Simulation summary

crystal & system & method & remark & result \\
\hline
Cl-terminated Si(100)-(2×1) (one Cl per dimer atom) & etch step (*O)2(*SiCl)SiCl + HCl(g) → (*O)(*SiCl)SiCl2 + *OH (HCl breaking the Si-O back bond; O inserted in two of its back bonds), 1.18 nm² slab model & transition-state theory on HSE06-D3(BJ)//r2SCAN+rVV10 with a ωB97M-V cluster correction & r2SCAN+rVV10 missed its lab check on barriers & log10(r/s⁻¹) for barrier crossing per vacant site from the gas at 1 Torr and 25 °C -22.2; log10(r/s⁻¹) for barrier crossing per vacant site from the gas at 1 Torr and 250 °C -11.6; log10(r/s⁻¹) for barrier crossing per vacant site from the gas at 1 Torr and 600 °C -5.8; log10 of the rate constant in s⁻¹ for passage from the adsorbed state through the TS at 25 °C -16.5; log10 of the rate constant in s⁻¹ for passage from the adsorbed state through the TS at 250 °C -5.0 \\
α-cristobalite SiO$_2$(101) with 4.9 Q3 silanols (single Si-OH) per nm² & reaction O-MoOCl3* + H2O → O-MoCl3(OH)2* (addition across a double bond; following O-H* + MoOCl4 → O-MoOCl3* + HCl; the grafted Mo is bonded to one O of the surface), lateral cell area of 1.63 nm² & transition-state theory on HSE06-D3(BJ)//r2SCAN+rVV10 & not checked against measurements; a higher saddle may lie on the way & log10(rate/s⁻¹) per free site from the gas at 1 Torr, 100 °C -12.0; log10(rate/s⁻¹) per free site from the gas at 1 Torr, 200 °C -9.2; log10(rate/s⁻¹) per free site from the gas at 1 Torr, 300 °C -7.3; log10(rate/s⁻¹) per free site from the gas at 1 Torr, 400 °C -6.0; common logarithm of the rate constant in s⁻¹ for the adsorbed reactant to cross the barrier at 100 °C -11.4; common logarithm of the rate constant in s⁻¹ for the adsorbed reactant to cross the barrier at 200 °C -6.3 \\